Calculated properties

Compound, Symmetry, System, Theory, Remark, Result
one yttrium atom adsorbed on a 1T-phase SnS₂ monolayer, -, -, r2SCAN+rVV10, this method missed its lab check on barriers; the search for paths was incomplete; may depend on the cell and k-mesh, Ea for hopping along the fast-diffusion direction 1.026 eV
cubic TiN, No. 225, "type-B close-packed step edge with a triangular microfacet on the Ti-terminated (111) face, monolayer-high unreconstructed step from the (221) vicinal surface, terrace width 8.6 Å, most stable edge termination in PBEsol for μ midway between the elemental limits, lowest-coordinated edge atom Ti (CN 3), N excess of 0.67 atoms per step period over bulk plus terraces", r2SCAN+rVV10 on rescaled PBEsol geometries, "run without spin, though a magnetic state lies lower; such dipoles came out smaller than the few measured ones", step-induced dipole moment μ per edge repeat (μ > 0 lowers the work function) 0.442 D
"(11̄02) face of alpha-phase Al₂O₃, hydroxylated to 4.1 terminally bound and 4.1 bridge-bonded OH per nm²", -, "surface O atom (bonded to 2 H and Al; accepting an H bond from O, donating an H bond to S; 0.1 Å above the adsorbate-free surface's top heavy atom) beside reacted EtSH (split into C2H5S (on Al) and H (on O)), adsorbate coverage of 0.82 per nm²", PBEsol ΔSCF on r2SCAN+rVV10 geometries, "its lab check passed, but had no case like this; other products may be lower", BE(O 1s) relative to E_vac of the surface prior to adsorption (single-line experimental calibration) 538.58 eV; ΔEB(O 1s) relative to the substrate line 2.71 eV
amorphous Ga-Zn oxide (Ga:Zn = 1:1), -, "O atom (bonded to 3 Ga; 2.71 Å from the defect) at interstitial H (charge -1; as H on metal; nearest metals Zn at 1.7 Å, Zn at 1.7 Å, Ga at 3.1 Å, Ga at 3.2 Å and Ga at 3.4 Å)", HSE06 on r2SCAN geometries, such values missed their lab check; a learned potential made the glass; usually not the lowest form at this charge, nuclear quadrupole coupling constant C_Q of ¹⁷O 5.25 MHz
zinc-blende GaP, F-43m, "N on P's site next to interstitial H, charge 0, C3v symmetry, atom: the defect's H, with 1 N as neighbours", DFT-r2SCAN, -, on-site IFC along the stiffest principal axis (rest of the lattice fixed) 28.0 eV/Å²; on-site force constant along the intermediate principal axis (all other atoms fixed) 3.29 eV/Å²; smallest eigenvalue of the on-site force-constant matrix with all other atoms held fixed 3.28 eV/Å²; harmonic zero-point energy difference (H minus D) 82 meV
bare (100)-oriented ZrN surface, -, "ordered monolayer of the phosphonic acid C8H19O3P (R-PO(OH)2 → RPO3H* + ½ H2, R = octyl), 3.18 molecules/nm², 1 per cell", rev-vdW-DF2, not checked against measurements, "energy of reaction per attached molecule starting from the unfunctionalised substrate and the gas (negative if downhill) -4.45 eV; areal reaction energy ΔE/A (uncoated surface and gas as reference, ΔE < 0 favorable) -14.2 eV/nm²; bare-substrate work function 2.73 eV"
cubic NiSi₂, No. 225, "Nb impurity, chemical potentials bounded by the elemental phases or spontaneous vacancy formation, competing compounds not considered", optB86b-vdW on r2SCAN geometries, not checked against measurements; this route is in doubt, "equilibrium activation energy for diffusion by the interstitial mechanism, relative to its most stable site (Ni-rich limit) 5.00 eV; equilibrium activation energy for diffusion by the interstitial mechanism, relative to its most stable site (Si-rich limit) 5.00 eV"
hexagonal Re, No. 194, "C interstitial (Cᵢ), ground-state site, C–Re coordination number 6, carbon uptake from CH₄ with H₂ evolution", DFT-r2SCAN, this method missed its lab check on heats of solution, energy of solution ΔE_sol (ZPE not included) 1.49 eV; solution energy E_sol including zero-point energy 0.95 eV
h-BN, No. 194, "vacancy-O pair (VB–ON), at the measured lattice, charge 0, spin 1, about C2v symmetry, nucleus: N with 3 B at 1.44 to 1.46 Å, 2.37 Å from the atom with the most spin, mean of 2 alike", DFT-HSE06, -, local p-channel spin population (PAW-sphere projection) 0.033 electrons
gaseous W(NO), -, name: nitrosyltungsten, G0W0@ωB97X-D3(BJ)//ωB97X-D3(BJ), not checked against measurements; a ground state's spin is unsure; spin-contaminated, "ionization energy of occupied level 1, counted from the highest, degenerate levels grouped 8.0 eV; ionization energy of occupied level 2, counted from the highest, degenerate levels grouped 8.2 eV; ionization energy of occupied level 3, counted from the highest, degenerate levels grouped 8.4 eV; ionization energy of occupied level 4, counted from the highest, degenerate levels grouped 8.7 eV; ionization energy of occupied level 5, counted from the highest, degenerate levels grouped 13.9 eV; ionization energy of occupied level 6, counted from the highest, degenerate levels grouped 14.9 eV"
inward diffusive transport of N at the mixed Al–Ru termination of RuAl(110), -, "weakest-bound atom of a 5.3 atoms/nm² N adlayer (4 per supercell), from its preferred adsorption site to its preferred subsurface site in the top 2.15 Å, others still adsorbed", RPBE on rescaled rev-vdW-DF2 geometries, not checked against measurements, "Ea (overall, without ZPE) 1.41 eV"
α-GaN, -, "S-F pair (SN–FN), global-minimum configuration found for each charge state", DFT-HSE06, the pair may not be bound; not checked against measurements, "P_min (q = +3, EF at VBM), lowest principal value of the elastic dipole tensor Pij (P > 0 for expansion) 19.4 eV; middle of the three eigenvalues of the elastic dipole P, charge state q = +3, Fermi level pinned at the VBM, P > 0 for expansion 29.1 eV; largest principal elastic dipole component, q = +3, Fermi level referenced to and set at the VBM (positive sign for lattice dilation) 29.3 eV"
"Si(100)-(2×1), with one H on each dimer atom", -, "etch step (*Si)2(*SiH)SiH → the surface without it + SiH2(g) (SiH2 leaving, with its neighbour's H), 1.18 nm² cell", r2SCAN+rVV10, this method missed its lab check on barriers; for the first to leave a perfect terrace; the products lie above the transition state; the saddle covers only part of the step, "kinetic barrier 2.78 eV; overall energy barrier (largest increase from any state to a subsequent one, including desorption) 6.85 eV"
"substitutional indium (In_Al) near the interface in an amorphous Al₂O₃-on-InGaZnO₄ stack, both layers amorphous", -, "within a-Al₂O₃, 1.4 Å beyond interface 2, first shell of 4 O", HISS, one site in one model; shallow levels aren't counted, equilibrium charge state over the entire bandgap of amorphous InGaZnO₄ 0.00 e
the reaction CH3CH2I* → CH2CH2I* + H* on Rh(111) precovered with 5.0 I per nm², -, 1.01 nm² cell, rev-vdW-DF2, not checked against measurements; an adsorbed state may be short-lived, "reaction energy E_rxn, non-interacting separate adsorbates 0.61 eV"
"H-terminated Si₀.₅Ge₀.₅(100)-(2×1), one H per dimer atom, with added O at 19.6 nm⁻²", -, "recoil ejection of H from the surface, H knocked outward at 0° to the surface normal, starting 0.63 Å below the highest atom, 1 H-O bond to the substrate, 1.22 nm² supercell at 0 K", r2SCAN molecular dynamics, "not checked against measurements; from the kinematics of one elastic head-on hit from behind, so not a sputtering threshold", lowest helium ion kinetic energy that can impart the threshold recoil 8.59 eV; lowest neon ion kinetic energy that can impart the threshold recoil 30.5 eV; lowest argon ion kinetic energy that can impart the threshold recoil 57.5 eV; lowest krypton ion kinetic energy that can impart the threshold recoil 118 eV; lowest xenon ion kinetic energy that can impart the threshold recoil 183 eV; lowest primary electron energy able to impart the threshold recoil 2.53 keV
reaction Mo(CH3C(CH2)(CH3)N)((CH3)3CN)* → Mo((CH3)3CN)* + CH3C(CH2)(CH3)N* on Si-terminated Mo5Si3(110), -, -, harmonic transition-state theory on RPBE//rev-vdW-DF2, -, log10 of the rate constant of the forward reaction in s⁻¹ at 200 °C 0.4; log10 of the rate constant of the forward reaction in s⁻¹ at 300 °C 2.6; log10 of the rate constant of the forward reaction in s⁻¹ at 400 °C 4.2; log10 of the reverse reaction rate per site in s⁻¹ at unit coverages and 300 °C 6.6
α-cristobalite SiO2(101) with 4.9 single silanols per nm², -, "band of the bend of OH bonded to Si (mixed with the motion of the slab's own bonds; 2 modes per cell) at the reacting site after the step O-MoCl4* + BEt3 → O-MoEtCl3* + BEt2Cl (earlier: MoCl5 binds at O-H and loses Cl as HCl), 1.6 nm² cell", rev-vdW-DF2, "such values missed their lab check in r2SCAN+rVV10; the product may have lower forms; less sure, as it couples to atoms that were held", intensity-weighted average harmonic wavenumber 840 cm^-1
bare Ir(111) surface, -, "ordered monolayer of the phosphonic acid C18H39O3P (R-PO(OH)2 → RPO3* + H2, R = octadecyl)", optB88-vdW on rev-vdW-DF2 geometries, this kind of calculation missed its lab check, "optimal packing density among 3.93, 4.49 and 5.24 (lowest energy per molecule) 4.49 molecules/nm²"
splitting of adsorbed SiF₄ into adsorbed SiF₃ and one fluorine adatom on Si-terminated Mo₃Si(110) with silicon predeposited at an areal density of 14.8 atoms/nm², -, surface cell area 1.35 nm², optB88-vdW//rev-vdW-DF2, the same calculation in rev-vdW-DF2 missed its lab check on clean surfaces' barriers; the layer has a lower arrangement that the search missed, "activation energy (Ea) relative to the adsorbed reactant state 1.03 eV; TS energy vs. gas-phase reactant 0.69 eV; change in apparent activation energy relative to the clean surface, both measured from the gas phase 0.32 eV"
diffusion of the O interstitial or interstitialcy along the Σ7 (21-30) twin boundary in WC-type TaN, -, -, RPBE, not checked against measurements, defect segregation energy with respect to bulk TaN (negative = bound) -3.63 eV
amorphous In-Ga oxide (In:Ga = 1:2), -, "O atom (bonded to 2 In and 1 Ga; 3.99 Å from the defect) at an O vacancy (charge +2; the missing O was bonded to 2 In and 1 Ga; nearest metals Ga at 2.0 Å, In at 2.1 Å, In at 2.5 Å, In at 3.0 Å and In at 3.2 Å)", LAK on r2SCAN geometries, such values missed their lab check; a learned potential made the glass, nuclear quadrupole coupling constant C_Q of ¹⁷O 4.55 MHz
TS1 of Si-N scission by HF(aq) (silicon nitride modeled as the cluster SiF₃-NHSiH₃), -, "no further explicit waters, etchant at 1 mol/L, associative path; at this point: Si-F forms and H transfer", ωB97M-V/SMD//B3LYP-D4, -, WBI of the Si–N bond to the leaving group 0.64; intrinsic atomic orbital partial charge on the central silicon atom 2.10 e; q_IAO(leaving N) -1.04 e; Wiberg bond index of the forming Si–F bond 0.15
wurtzite AlN, No. 186, "Ti-Li pair (TiAl–LiAl), charge 0, spin 1/2, about Cs symmetry, nucleus: Ti with 4 N at 1.84 to 1.93 Å, part of the defect, 4.97 Å from the atom with the most spin", r2SCAN on HSE06 geometries, transition-metal guests' couplings missed their lab check; in a test radical the isotropic part was over 25% off the all-electron value, isotropic part of the ⁴⁷Ti hyperfine tensor -0.91 MHz; A_dip(⁴⁷Ti) (A∥ = A_iso + 2A_dip) -0.12 MHz